First-principles data

Within SevenNet-0 (machine-learned potential), Zn₃Al (R-3m) is found to have a volume of 15.4 A^3/atom. ZnCdAs₈ (P-1) was studied in BEEF-vdW, where its volume equals 24.7 A^3/atom. NbPt₇ (P-1) was studied in r2SCAN, where its volume equals 15.5 A^3/atom. Within SevenNet-0 (machine-learned potential), ScPd4Au3 (I4/mmm) is found to have a volume of 16.7 A^3/atom.